DFT results

Crystal & Space group & Functional & Lattice parameter a [Å] & c-axis length [Å] & Mass density [g cm⁻³] & Mean distance to the closest neighbouring atom [Å] \\
\hline
NaBaTeF & P4/nmm & DFT (r2SCAN) & 4.660 & 10.17 & 4.615 & 2.881 \\